Task: estimate the DFT-r2SCAN result for Mg2La in Immm, orthorhombic.
Answer: ΔH_f -0.08 eV/atom